Calculated properties

missing oxygen atom in an amorphous InGaZnO4 network quenched at 270 K/ps, mean over samples
functional: r²SCAN + transition-state theory
remark: a learned potential made the glass; not checked against measurements
Arrhenius activation energy of the defect diffusivity (q = +2, 100–400 °C): 1.38 eV

interstitial H in amorphous In-Ga-Zn oxide (In:Ga:Zn = 2:1:1), 171-atom sample no. 2
functional: r²SCAN + transition-state theory
remark: a learned potential made the glass; the activation energy is too high, to judge by measurements
Arrhenius activation energy of the defect diffusivity (q = +1, 100–400 °C): 1.19 eV
common logarithm of the pre-exponential diffusion constant D₀ in cm² s⁻¹, charge state +1, 100 to 400 °C: -1.6

H at an interstitial site in amorphous In-Ga oxide (In:Ga = 2:1 at. ratio), mean over samples
functional: HSE06 + transition-state theory with r²SCAN prefactors
remark: a learned potential made the glass; the activation energy is too high, to judge by measurements
Arrhenius activation energy of the defect diffusivity (q = +1, 100–400 °C): 1.30 eV

an O vacancy in amorphous In-Ga oxide (In:Ga = 3:1), mean over samples
functional: HSE06 + transition-state theory with r²SCAN prefactors
remark: a learned potential made the glass; not checked against measurements
Arrhenius activation energy of the defect diffusivity (q = +2, 100–400 °C): 1.43 eV

interstitial H in amorphous In-Ga-Zn oxide (In:Ga:Zn = 1:1:2), 162-atom sample no. 8
functional: HSE06 (relaxed in HSE06) + transition-state theory with r²SCAN prefactors
remark: a learned potential made the glass; the activation energy is too high, to judge by measurements
Arrhenius activation energy of the defect diffusivity (q = +1, 100–400 °C): 1.04 eV
common logarithm of the pre-exponential diffusion constant D₀ in cm² s⁻¹, charge state +1, 100 to 400 °C: -2.1

interstitial H in amorphous In-Ga-Zn oxide (In:Ga:Zn = 1:3:2), 168-atom sample no. 5
functional: HSE06 (relaxed in HSE06) + transition-state theory with r²SCAN prefactors
remark: a learned potential made the glass; the activation energy is too high, to judge by measurements
Arrhenius activation energy of the defect diffusivity (q = +1, 100–400 °C): 1.44 eV
common logarithm of the pre-exponential diffusion constant D₀ in cm² s⁻¹, charge state +1, 100 to 400 °C: -1.2

oxygen vacancy in amorphous Ga–Zn–O (Ga:Zn = 2:1), 168-atom sample no. 8
functional: HISS + transition-state theory with r²SCAN prefactors
remark: a learned potential made the glass; not checked against measurements; corrected for the glass's own relaxation
Arrhenius activation energy of the defect diffusivity (q = +2, 100–400 °C): 1.69 eV
common logarithm of the pre-exponential diffusion constant D₀ in cm² s⁻¹, charge state +2, 100 to 400 °C: -1.9

an O vacancy in amorphous In-Ga oxide (In:Ga = 1:5), mean over samples
functional: HSE06 + transition-state theory with r²SCAN prefactors
remark: a learned potential made the glass; not checked against measurements
Arrhenius activation energy of the defect diffusivity (q = +2, 100–400 °C): 1.53 eV

H at an interstitial site in amorphous In-Ga-Zn oxide (In:Ga:Zn = 5:1:6 at. ratio), mean over samples
functional: r²SCAN + transition-state theory
remark: a learned potential made the glass; the activation energy is too high, to judge by measurements
Arrhenius activation energy of the defect diffusivity (q = +1, 100–400 °C): 1.07 eV

oxygen vacancy in amorphous Ga–Zn–O (Ga:Zn = 1:1), 162-atom sample no. 4
functional: DD-PBE0 + transition-state theory with r²SCAN prefactors
remark: a learned potential made the glass; not checked against measurements; corrected for the glass's own relaxation
Arrhenius activation energy of the defect diffusivity (q = +2, 100–400 °C): 1.91 eV
common logarithm of the pre-exponential diffusion constant D₀ in cm² s⁻¹, charge state +2, 100 to 400 °C: -1.5

an O vacancy in amorphous In-Ga-Zn oxide (In:Ga:Zn = 1:1:4), 156-atom sample no. 1
functional: HISS + transition-state theory with r²SCAN prefactors
remark: a learned potential made the glass; not checked against measurements
Arrhenius activation energy of the defect diffusivity (q = +2, 100–400 °C): 1.87 eV
common logarithm of the pre-exponential diffusion constant D₀ in cm² s⁻¹, charge state +2, 100 to 400 °C: -1.6

oxygen vacancy (V_O) in amorphous indium gallium zinc oxide with In:Ga:Zn = 4:1:1, mean over samples
functional: r²SCAN + transition-state theory
remark: a learned potential made the glass; not checked against measurements
Arrhenius activation energy of the defect diffusivity (q = +2, 100–400 °C): 1.27 eV

an O vacancy in amorphous In2O3, 180-atom sample no. 3
functional: HISS + transition-state theory with r²SCAN prefactors
remark: a learned potential made the glass; not checked against measurements
Arrhenius activation energy of the defect diffusivity (q = +2, 100–400 °C): 1.39 eV
common logarithm of the pre-exponential diffusion constant D₀ in cm² s⁻¹, charge state +2, 100 to 400 °C: -1.2

H_i in a-Ga2O3, 180-atom sample no. 4
functional: HISS + transition-state theory with r²SCAN prefactors
remark: a learned potential made the glass; the activation energy is too high, to judge by measurements
Arrhenius activation energy of the defect diffusivity (q = +1, 100–400 °C): 1.41 eV
common logarithm of the pre-exponential diffusion constant D₀ in cm² s⁻¹, charge state +1, 100 to 400 °C: -1.2

oxygen vacancy (V_O) in amorphous indium gallium zinc oxide with In:Ga:Zn = 2:3:1, 174-atom sample no. 8
functional: DD-PBE0 + transition-state theory with r²SCAN prefactors
remark: a learned potential made the glass; not checked against measurements; corrected for the glass's own relaxation
Arrhenius activation energy of the defect diffusivity (q = +2, 100–400 °C): 1.09 eV
common logarithm of the pre-exponential diffusion constant D₀ in cm² s⁻¹, charge state +2, 100 to 400 °C: -2.0

H at an interstitial site in amorphous In-Ga oxide (In:Ga = 1:2 at. ratio), 180-atom sample no. 2
functional: DD-PBE0 + transition-state theory with r²SCAN prefactors
remark: a learned potential made the glass; the activation energy is too high, to judge by measurements
Arrhenius activation energy of the defect diffusivity (q = +1, 100–400 °C): 1.30 eV
common logarithm of the pre-exponential diffusion constant D₀ in cm² s⁻¹, charge state +1, 100 to 400 °C: -1.1

oxygen vacancy (V_O) in amorphous indium gallium zinc oxide with In:Ga:Zn = 2:1:3, 162-atom sample no. 7
functional: r²SCAN + transition-state theory
remark: a learned potential made the glass; not checked against measurements
Arrhenius activation energy of the defect diffusivity (q = +2, 100–400 °C): 1.50 eV
common logarithm of the pre-exponential diffusion constant D₀ in cm² s⁻¹, charge state +2, 100 to 400 °C: -0.2

H at an interstitial site in amorphous In-Zn oxide (In:Zn = 5:1 at. ratio), 174-atom sample no. 7
functional: r²SCAN + transition-state theory
remark: a learned potential made the glass; the activation energy is too high, to judge by measurements
Arrhenius activation energy of the defect diffusivity (q = +1, 100–400 °C): 1.08 eV
common logarithm of the pre-exponential diffusion constant D₀ in cm² s⁻¹, charge state +1, 100 to 400 °C: -2.6

oxygen vacancy (V_O) in amorphous indium gallium zinc oxide with In:Ga:Zn = 1:4:1, 174-atom sample no. 4
functional: DD-PBE0 + transition-state theory with r²SCAN prefactors
remark: a learned potential made the glass; not checked against measurements
Arrhenius activation energy of the defect diffusivity (q = +2, 100–400 °C): 1.10 eV
common logarithm of the pre-exponential diffusion constant D₀ in cm² s⁻¹, charge state +2, 100 to 400 °C: -1.2

oxygen vacancy in amorphous In–Zn–O (In:Zn = 1:5), 150-atom sample no. 1
functional: DD-PBE0 + transition-state theory with r²SCAN prefactors
remark: a learned potential made the glass; not checked against measurements; corrected for the glass's own relaxation
Arrhenius activation energy of the defect diffusivity (q = +2, 100–400 °C): 1.17 eV
common logarithm of the pre-exponential diffusion constant D₀ in cm² s⁻¹, charge state +2, 100 to 400 °C: -0.6

oxygen vacancy (V_O) in amorphous indium gallium zinc oxide with In:Ga:Zn = 3:1:1, 168-atom sample no. 7
functional: HSE06 + transition-state theory with r²SCAN prefactors
remark: a learned potential made the glass; not checked against measurements; the highest saddle's energy is only estimated; corrected for the glass's own relaxation
Arrhenius activation energy of the defect diffusivity (q = +2, 100–400 °C): 0.80 eV
common logarithm of the pre-exponential diffusion constant D₀ in cm² s⁻¹, charge state +2, 100 to 400 °C: -2.0

H at an interstitial site in amorphous In-Ga-Zn oxide (In:Ga:Zn = 2:1:2 at. ratio), 161-atom sample no. 4
functional: HSE06 + transition-state theory with r²SCAN prefactors
remark: a learned potential made the glass; the activation energy is too high, to judge by measurements; corrected for the glass's own relaxation
Arrhenius activation energy of the defect diffusivity (q = +1, 100–400 °C): 1.18 eV
common logarithm of the pre-exponential diffusion constant D₀ in cm² s⁻¹, charge state +1, 100 to 400 °C: -1.7

an O vacancy in amorphous In-Ga-Zn oxide (In:Ga:Zn = 3:1:2), 168-atom sample no. 1
functional: DD-PBE0 + transition-state theory with r²SCAN prefactors
remark: a learned potential made the glass; not checked against measurements; corrected for the glass's own relaxation
Arrhenius activation energy of the defect diffusivity (q = +2, 100–400 °C): 1.34 eV
common logarithm of the pre-exponential diffusion constant D₀ in cm² s⁻¹, charge state +2, 100 to 400 °C: -1.2

H at an interstitial site in amorphous In-Ga-Zn oxide (In:Ga:Zn = 1:2:1 at. ratio), 171-atom sample no. 8
functional: HSE06 (relaxed in HSE06) + transition-state theory with r²SCAN prefactors
remark: a learned potential made the glass; the activation energy is too high, to judge by measurements
Arrhenius activation energy of the defect diffusivity (q = +1, 100–400 °C): 1.67 eV
common logarithm of the pre-exponential diffusion constant D₀ in cm² s⁻¹, charge state +1, 100 to 400 °C: -0.8